First-principles data

Q: What does r2SCAN with semicore states give for a Ga atom (bonded to 6 O at 1.97 to 2.20 Å) in a-GaZnO (Ga:Zn = 5:1) (defect-free, quenched sample 3) (remark: such values missed their lab check; a learned potential made the glass)?
A: The ⁷¹Ga quadrupole coupling constant (C_Q) is -9.1 MHz.

Task: estimate the LAK on r2SCAN geometries result for a Ga atom (bonded to 4 O; 3.79 Å from the defect) at interstitial H (charge -1; as a hydroxyl; nearest metals Ga at 2.3 Å, Ga at 2.6 Å, In at 2.7 Å, Ga at 2.8 Å and Ga at 3.1 Å) in a-InGaO (In:Ga = 1:5) (remark: such values missed their lab check; a learned potential made the glass; metals trap two of the electrons, and in HSE06 such forms are almost never as stable as charge +1).
Answer: ⁷¹Ga quadrupole coupling constant (C_Q) 15.1 MHz